HSE06 gives the magnesium platinum arsenide MgPt$_{5}$As [P4/mmm, no. 123] (r2SCAN-relaxed structure) a ballistic-limit conductance per cross-sectional area, current crossing the (001) plane of 0.372 ×10¹⁵ S/m², a ballistic-limit conductance per cross-sectional area, current crossing the (100) plane of 0.437 ×10¹⁵ S/m², a ballistic-limit conductance per cross-sectional area, current crossing the (110) plane of 0.451 ×10¹⁵ S/m², a ballistic-limit conductance per cross-sectional area, current crossing the (101) plane of 0.435 ×10¹⁵ S/m² and a ballistic-limit conductance per cross-sectional area, current crossing the (111) plane of 0.449 ×10¹⁵ S/m².
r2SCAN+SOC gives shandite-type Pd$_{3}$Tl$_{2}$S$_{2}$ (r2SCAN-relaxed structure) a ballistic-limit conductance per cross-sectional area, current crossing the (0001) plane of 0.285 ×10¹⁵ S/m², a ballistic-limit conductance per cross-sectional area, current crossing the (10$\bar{1}$0) plane of 0.269 ×10¹⁵ S/m², a ballistic-limit conductance per cross-sectional area, current crossing the (11$\bar{2}$0) plane of 0.269 ×10¹⁵ S/m² and a ballistic-limit conductance per cross-sectional area, current crossing the (10$\bar{1}$1) plane of 0.264 ×10¹⁵ S/m².
HSE06 gives Ru9Zn7Sb8 [Fm-3m] (r2SCAN structure) a ballistic-limit conductance per cross-sectional area, current crossing the (001) plane of 0.173 ×10¹⁵ S/m², a ballistic-limit conductance per cross-sectional area, current crossing the (110) plane of 0.172 ×10¹⁵ S/m² and a ballistic-limit conductance per cross-sectional area, current crossing the (111) plane of 0.177 ×10¹⁵ S/m².
LAK predicts that the K-Ni-In compound KNi$_{2}$In$_{9}$ [P6/mmm, no. 191] (r2SCAN-relaxed structure) has a ballistic-limit conductance per cross-sectional area, current crossing the (0001) plane of 0.376 ×10¹⁵ S/m², a ballistic-limit conductance per cross-sectional area, current crossing the (10$\bar{1}$0) plane of 0.271 ×10¹⁵ S/m², a ballistic-limit conductance per cross-sectional area, current crossing the (11$\bar{2}$0) plane of 0.269 ×10¹⁵ S/m² and a ballistic-limit conductance per cross-sectional area, current crossing the (10$\bar{1}$1) plane of 0.359 ×10¹⁵ S/m².
r2SCAN+SOC predicts that the nickel palladium phosphide NiPdP [P$\bar{6}$2m, no. 189] (r2SCAN-relaxed structure) has a ballistic-limit conductance per cross-sectional area, current crossing the (0001) plane of 0.609 ×10¹⁵ S/m², a ballistic-limit conductance per cross-sectional area, current crossing the (10$\bar{1}$0) plane of 0.579 ×10¹⁵ S/m², a ballistic-limit conductance per cross-sectional area, current crossing the (11$\bar{2}$0) plane of 0.596 ×10¹⁵ S/m² and a ballistic-limit conductance per cross-sectional area, current crossing the (10$\bar{1}$1) plane of 0.591 ×10¹⁵ S/m².
HSE06 predicts that YNi2Ge2 [I4/mmm] (remark: not checked against measurements; this method has a lower state, which isn't used) has a ballistic-limit conductance per cross-sectional area, current crossing the (001) plane of 0.765 ×10¹⁵ S/m², a ballistic-limit conductance per cross-sectional area, current crossing the (100) plane of 0.626 ×10¹⁵ S/m², a ballistic-limit conductance per cross-sectional area, current crossing the (110) plane of 0.606 ×10¹⁵ S/m², a ballistic-limit conductance per cross-sectional area, current crossing the (101) plane of 0.670 ×10¹⁵ S/m², a ballistic-limit conductance per cross-sectional area, current crossing the (111) plane of 0.630 ×10¹⁵ S/m² and a ballistic conductance per area, mean over all planes of 0.686 ×10¹⁵ S/m².
PBEsol predicts that the Na-In compound Na$_{2}$In [C222$_{1}$, no. 20] (r2SCAN-optimized geometry with lattice parameters a < c < b) (remark: its Fermi surface is small, so slight doping could change this greatly) has a ballistic-limit conductance per cross-sectional area, current crossing the (111) plane of 0.0442 ×10¹⁵ S/m².
LAK gives K3Au5Pb [Imma] (r2SCAN structure, axes a < c < b) a ballistic-limit conductance per cross-sectional area, current crossing the (111) plane of 0.215 ×10¹⁵ S/m².
PBEsol gives the La-Co-Cd compound La$_{4}$CoCd [F$\bar{4}$3m, no. 216] (r2SCAN-relaxed structure) a ballistic-limit conductance per cross-sectional area, current crossing the (001) plane of 0.172 ×10¹⁵ S/m², a ballistic-limit conductance per cross-sectional area, current crossing the (110) plane of 0.171 ×10¹⁵ S/m² and a ballistic-limit conductance per cross-sectional area, current crossing the (111) plane of 0.173 ×10¹⁵ S/m².
r2SCAN+SOC gives the rhenium cobalt boride ReCoB [Pnma, no. 62] (r2SCAN-relaxed structure, b < a < c) a ballistic-limit conductance per cross-sectional area, current crossing the (111) plane of 0.563 ×10¹⁵ S/m².
LAK predicts that V2GaC [P63/mmc] (remark: not checked against measurements) has a ballistic-limit conductance per cross-sectional area, current crossing the (0001) plane of 0.419 ×10¹⁵ S/m², a ballistic-limit conductance per cross-sectional area, current crossing the (10$\bar{1}$0) plane of 0.708 ×10¹⁵ S/m², a ballistic-limit conductance per cross-sectional area, current crossing the (11$\bar{2}$0) plane of 0.702 ×10¹⁵ S/m², a ballistic-limit conductance per cross-sectional area, current crossing the (10$\bar{1}$1) plane of 0.703 ×10¹⁵ S/m² and a ballistic conductance per area, mean over all planes of 0.631 ×10¹⁵ S/m².
PBEsol gives the lutetium ruthenium boride LuRuB$_{2}$ [Pnma, no. 62] (r2SCAN-relaxed structure, b < a < c) a ballistic-limit conductance per cross-sectional area, current crossing the (001) plane of 0.341 ×10¹⁵ S/m², a ballistic-limit conductance per cross-sectional area, current crossing the (100) plane of 0.357 ×10¹⁵ S/m², a ballistic-limit conductance per cross-sectional area, current crossing the (010) plane of 0.373 ×10¹⁵ S/m², a ballistic-limit conductance per cross-sectional area, current crossing the (110) plane of 0.362 ×10¹⁵ S/m², a ballistic-limit conductance per cross-sectional area, current crossing the (101) plane of 0.349 ×10¹⁵ S/m² and a ballistic-limit conductance per cross-sectional area, current crossing the (011) plane of 0.364 ×10¹⁵ S/m².